Computed values

| crystal | theory | remark | harmonic heat capacity (500 K) [J/(g K)] | harmonic heat capacity (600 K) [J/(g K)] |
|---|---|---|---|---|
| amorphous Sn65Al26Mg9 oxide | r2SCAN+rVV10 | a learned potential made the glass | 0.529 | 0.550 |